First-principles data

At the HSE06 level, a (0 0 1)-oriented surface of sodium chromium fluoride (NaCrF₆) (space group Fm3̄m, no. 225) (4.1 Å thick) shows an ionisation energy of 10.06 eV.
At the HSE06+D3(BJ) level, a nanosheet of Nb₃SBr₇ (space group P3m1, no. 156) (1-layer) (remark: doubtful) shows an EA of 4.87 eV.
At the HSE06 level, Sr2GaTe4 (space group P21/m) shows an average DOS within approximately ±0.4 eV of the Fermi level of 0.049 states/eV per atom.
At the r2SCAN+rVV10 level, a sheet of In4Ga2Te3Se3 (space group Cm) (1 layer) (remark: doubtful) shows an EA of 3.98 eV.